Formula & Symmetry & System & Method & V/N [Å³/atom] \\
\hline
Fe4Sb2TeSe & P-6m2 & 2 + 2 superlattice & PBEsol & 16.3 \\
NbWS2Se2 & Pm & 1 + 1 superlattice & PBE+D3(BJ) & 19.1 \\
MgCuCo2N & P4/mmm & (2,2) superlattice & MACE-MPA-0 (machine-learned potential) & 11.8 \\
GeC & P-6m2 & - & rev-vdW-DF2 & 15.7 \\